First-principles data

Within RPBE//r2SCAN+rVV10, the removal of one surface atom as SiCl(g) on Si(110), with one H on each top Si atom, after replacing 2.4 H per nm² by Cl (1.25 nm² cell) (remark: not checked against measurements; an upper bound) is found to have an energy of removal at the most favourable site found, using surface ligands where any are needed of 4.49 eV.